Ge2SSe3 in #5, uniaxially strained by +1.6% along [001]
functional: PBE
static dielectric constant ε0: 10